Calculated properties

According to a mean-field microkinetic model on RPBE//rev-vdW-DF2 (worse than guessing on published processes), thermal ALD of NiSi on Ni/Si-terminated NiSi(010) (axes b < a < c) from NiCp2, then SiH2Cl2 (doses: 10 Pa for 2 s then 100 Pa for 10 s, with 5 s purges) (remark: this model missed its lab check; may include a sideways shift of the top layer, which this method favours; growth from the precursor alone may be false; the model has no sink for the precursor's carbon, so any that stays limits growth; some by-products' volatility is assumed; no growth of NiSi; that may be false, as this functional puts deposition too far uphill) has a net growth per cycle of nickel at a deposition temperature of 100 °C of 0.00 atoms/nm², a net growth per cycle of silicon at a deposition temperature of 100 °C of 0.00 atoms/nm², a net growth per cycle of nickel at a deposition temperature of 200 °C of 0.0076 atoms/nm², a net growth per cycle of silicon at a deposition temperature of 200 °C of 0.00 atoms/nm², a net growth per cycle of nickel at a deposition temperature of 300 °C of 0.016 atoms/nm² and a net growth per cycle of silicon at a deposition temperature of 300 °C of 0.030 atoms/nm². At the level of a mean-field microkinetic model on optB88-vdW//rev-vdW-DF2 (worse than guessing on published processes), thermal ALD of Ni onto the Ni(111) surface, NiCp(NO) pulse then H2O pulse (doses: 10 Pa for 2 s then 100 Pa for 10 s, with 5 s purges) (remark: this model missed its lab check; the model has no sink for the precursor's carbon, so any that stays limits growth; no growth of Ni, with solid C favoured; that may be false, as this functional puts deposition too far uphill) shows a net growth per cycle of nickel at a deposition temperature of 100 °C of 0.00 atoms/nm² and a net growth per cycle of nickel at a deposition temperature of 200 °C of 0.0057 atoms/nm².